Simulation summary

According to GGA-PBEsol, Cu substituting for Pt in Ca3PtZn3 (space group P-1) (1 in 4) has a substitutional energy of 1.72 eV.

At the HSE level, BeAg2SnTe4 (space group I-4, No. 82) shows a calculated E_gap of 1.19 eV.

According to HSE, Ir at the Si position (Ir_Si) in tetragonal silicon disulfide (space group I-42d, No. 122) (1/8 substitution) has a calculated largest E_g near the Fermi energy of 1.230 eV, a M_tot per cell of 1 Bohr magnetons and a maximum local spin moment of 0.439 Bohr magnetons.

At the EV93 level, Sr2AlBiO6 (space group I4/m) (remark: doubtful) shows an average ε_∞ of 4.541 and an orientationally averaged refractive index in the long-wavelength limit of 2.131.

At the r²SCAN level, Sc2Co3Cu3Au (space group Cm, No. 8) shows a calculated density of 8.656 g/cm³, a mean NN distance of 2.499 Å, a length of lattice vector a of 8.317 Å, a b lattice parameter of 4.711 Å, a c-axis lattice parameter of 7.593 Å and a β (conventional cell) of 122.5 degrees.

At the r²SCAN level, SrNi2In2 (space group C2/m, No. 12) shows a ΔH_f of -0.29 eV/atom.

At the GGA-PBEsol level, a neutral native P interstitial (P_i) in InGa4P2Sb3 (space group R3m, No. 160) (30-atom simulation cell) shows a maximum host-atom displacement of 0.848 Å.

According to GGA-PBEsol, Co3Si(1 0 0) surface (space group I4/mmm, No. 139) (film 5.3 angstroms in thickness) has an electron work function of 4.93 eV.

At the HSE level, Ba2RhAuN (space group P4/mmm, No. 123) shows a calculated E_gap of 0.00 eV.

At the optB88-vdW level, As at the Te position (As_Te) (site 1 of 5) in MgCd5SeTe5 (space group Pm, No. 6) (1/10 substitution) shows a calculated largest E_g near the Fermi energy of 0.461 eV and a calculated energy separation between the highest filled and lowest empty states of 0.000 eV.

At the EAM (force field) level, Pt2AuCu2Pd3 (space group C2/m, No. 12) shows a v_t (polycrystal) of 1.921 km/s and a θ_D^el of 266.5 K.

At the PBEsol+DMFT level, the (0001) surface of VCo3 (space group R-3m) (13.9 Å film) shows a max. long-lived d moment (PM state) of 0.529 Bohr magnetons, a largest instantaneous d-electron local moment of 1.962 Bohr magnetons and a mass enhancement m*/m of 1.677.

According to PET-OMat-S (machine-learned potential), Cu2NiAlTe4 (space group I-42m) has a K_0 of 54 GPa.

According to rVV10, Cr substituting for W (site 1 of 2) in W2VSnS8 (space group Cm) (1 in 4) (remark: doubtful) has a substitutional energy of 0.55 eV.

At the r²SCAN+SOC level, the (100) surface of TiPt5 (space group Cmmm) (9.7 Å film) shows a DOS within ~0.2 eV of E_F of 0.783 states/eV per atom.

At the optB86b-vdW level, a neutral Al antisite on the Ru site (Al_Ru) (next to 8 Al, 3 Ni and 3 Ru) in Ru2CoNi3Al6 (space group P3m1, No. 156) (48-atom simulation cell, with respect to the elemental phases) (remark: doubtful: it includes the strain energy of another functional's geometry) shows a ΔE_f of 0.98 eV.